DFT results

Pb2LaTaO6 in R-3, no. 148 by MACE-MPA-0+D3(BJ) (machine-learned potential) (remark: without LO-TO splitting) => highest optical phonon frequency at Γ 731 cm^-1